DFT results

When AgTl3Cs2F12 in R-3m is calculated with DFT (r2SCAN), the Vzz at the Ag nucleus is 9.87 ×10²¹ V/m² and the EFG asymmetry parameter η at the Ag site is 0.00.

We ran r²SCAN+rVV10 on HgAgRbSe2 in C2/m and found that its Vzz at the Rb nucleus is -3.08 ×10²¹ V/m², its EFG asymmetry parameter η at the Rb site is 0.07, its magnitude of CQ(Rb) is 9.93 MHz, its highest pure quadrupole resonance frequency of rubidium is 4.97 MHz, its Vzz at the Ag nucleus is 12.9 ×10²¹ V/m² and its EFG asymmetry parameter η at the Ag site is 0.09.